Calculated properties

SevenNet-0 (machine-learned potential) gives ZnBa2Te2F2 (P-4m2, tetragonal) a shear modulus (Hill average) of 14.41 GPa, a Young's modulus (Hill average) of 38.14 GPa, an elastic constant C11 of 75.81 GPa, an elastic constant C12 of 28.26 GPa, an elastic constant C13 of 31.84 GPa and an elastic constant C33 of 31.45 GPa.

DFT (PBEsol) predicts that In3GaP3Sb (Cm, monoclinic) has a shear modulus (Hill average) of 28.06 GPa, a Young's modulus (Hill average) of 72.60 GPa, a Poisson's ratio (Hill average) of 0.294, a Vickers hardness (empirical estimate) of 4.236 GPa, a longitudinal speed of sound in a polycrystal of 4.382 km/s and a transverse speed of sound in a polycrystal of 2.367 km/s.